DFT results

tetragonal BaIn2O4 (I4_1/amd); DFT-PBEsol; VRH shear modulus G 24.14 GPa; E_VRH 67.79 GPa; Poisson's ratio (Voigt–Reuss–Hill average) 0.404; longitudinal sound velocity vl (polycrystalline) 4.833 km/s; transverse elastic wave velocity in the polycrystal 1.941 km/s